Calculated properties

compound  space group  case  theory  ionization energy [eV]
(101̄0) AgRhO₂ surface  P6₃/mmc, hexagonal  10.6 Å thick  PW91  4.70